| compound | symmetry | case | expt. | functional | remark | result |
|---|---|---|---|---|---|---|
| tetragonal Pt2LaGeSi (100) surface | P4/nmm, No. 129 | thickness t = 8.7 Å | - | GGA-PBE | - | density of states within about 0.2 eV of the Fermi energy 0.370 states/eV per atom |
| cubic indium nitride (110) surface | F-43m, No. 216 | thickness t = 7.1 Å | bulk InN (zincblende, F-43m): band gap = 0.61 eV (direct) | PBE+D3(BJ) | - | calculated band gap 0.64 eV |
| orthorhombic SnGeO4 (010) surface | Cmmm, No. 65 | thickness t = 10.0 Å | - | PW91 | doubtful: it includes the strain energy of another functional's geometry | γ_surf 1.02 J m⁻² |
| orthorhombic gold(I) sulfate | Fddd, No. 70 | - | - | r2SCAN+D3(BJ) | - | formation enthalpy -0.68 eV/atom |
| α-cobalt (0001) surface | P6_3/mmc, No. 194 | thickness t = 7.9 Å | - | GGA-PBEsol | doubtful | density of states within about 0.2 eV of the Fermi energy 0.748 states/eV per atom |
| β-germanium nitride (0001) surface | P6_3/m, No. 176 | thickness t = 7.8 Å | - | PBE0@PBE | - | IP 7.16 eV |
| monoclinic PtZrS2Se2 | Pm, No. 6 | - | - | PET-MAD-S 1.6+D3(BJ) (machine-learned potential) | - | formation enthalpy -1.02 eV/atom |
| GeSiO4 | Cmmm | (010) surface, 9.3 Å film | - | PBE+D3 | doubtful: it includes the strain energy of another functional's geometry | γ_surf 1.30 J m⁻² |